{"formula": "beta-Ga2O3", "sg": "C2/m", "case": "Pb on Ga's site, octahedral Ga site, charge +1", "xc": "r2SCAN", "Pb off-centering distance d_off [angstrom]": 0.06}